Simulation summary

[r2SCAN] Sr8Sb3As in Amm2: average distance from As to its 9 nearest neighbors = 3.461 Å